DFT results

Crystal & Case & Functional & Remark & Thermodynamically stable charge state with E$_F$ at the 4H-SiC valence band maximum [e] & Equilibrium defect charge with E$_F$ aligned to the bottom of the conduction band of 4H-SiC [e] \\
\hline
Si vacancy near the interface of SiO$_2$ on the (11-20) face of 4H-SiC & distance to interface 1: 3.8 Å, within 4H-SiC, site coordination: 4 C & TASK & one site in one model; shallow levels aren't counted; the defect moves or rebonds away from this site & 2 & -3 \\